Calculated properties

MACE-MPA-0 (machine-learned potential) run on TiCoPtCu (space group F-43m, no. 216) (remark: without LO-TO splitting) finished: highest phonon wavenumber at q = 0 (without LO–TO splitting) = 216 cm^-1
WC run on Hf2PdIr (space group Fm-3m, no. 225), on the lattice of Hf2MnIr (remark: doubtful) finished: Fermi-surface average of vF = 5.460 10⁵ m/s